[WC] VSn (P6/mmm, No. 191) (remark: doubtful: it includes the strain energy of another functional's geometry): ΔEf = -0.08 eV per atom
[PBEsol] Ga4PAs3 (I-42m): ΔEf = -0.34 eV per atom
[BEEF-vdW] Mn2GeSiAs4 (I-4, No. 82) (remark: not the ground state): ΔEf = 0.01 eV per atom
[LDA] Sn3InN (Pm-3m) (remark: doubtful: it includes the strain energy of another functional's geometry): ΔEf = 0.32 eV per atom
[PBEsol] Ga4AlInN2As4 (P1, No. 1): ΔEf = -0.23 eV per atom
[rMS-RPBEl] SrPtZn (P4/nmm, No. 129) (remark: doubtful: it includes the strain energy of another functional's geometry): ΔEf = -0.61 eV per atom
[HSE06+D3(BJ)] Ag2ZrCl6 (R-3, No. 148): ΔEf = -1.40 eV per atom
[r2SCAN] Ti2MoAu (Fm-3m, No. 225): ΔEf = -0.30 eV per atom
[PBEsol] Ba2MnCo3Sb4 (C222): ΔEf = -0.33 eV per atom
[rSCAN] Mg2MoO5 (Cmcm, No. 63) (remark: doubtful: it includes the strain energy of another functional's geometry): ΔEf = -2.59 eV per atom
[r2SCAN] Ag8BC3 (Pm-3m, No. 221): ΔEf = 1.32 eV per atom
[r2SCAN] HfPtSn2S8 (C2/m): ΔEf = -0.79 eV per atom
[SevenNet-l3i5 (machine-learned potential)] Hf3Ru (Immm): ΔEf = -0.33 eV per atom
[PBEsol] Y2Tl2SSe3 (P3m1): ΔEf = -1.41 eV per atom
[LAK] KLiMg2Bi2 (P4mm, No. 99): ΔEf = -0.39 eV per atom
[r2SCAN] YScCu2O2Te2 (P4mm): ΔEf = -1.92 eV per atom
[MS-PBEl] LaMn2AlGaSi (P4mm) (remark: doubtful: it relaxed to a cell whose proportions differ from the given one's by over 8%): ΔEf = -0.27 eV per atom
[PBEsol] CaZnGe (F-43m, No. 216): ΔEf = -0.38 eV per atom
[PBEsol] Mg2In (P-62m, No. 189): ΔEf = -0.11 eV per atom
[r²SCAN-L] ZrTa3Nb4 (P4/mmm, No. 123): ΔEf = 0.05 eV per atom
[SOGGA] ordered In0.5Ga1.5O3 (Cm, No. 8): ΔEf = -1.84 eV per atom
[PET-MAD-S 1.6 (machine-learned potential)] CsRbLi4I6 (C2/m, No. 12): ΔEf = -1.62 eV per atom
[PBEsol] CaVO3 (Cmcm, No. 63): ΔEf = -2.76 eV per atom
[r2SCAN] ZrAuPb (P-6m2): ΔEf = -0.21 eV per atom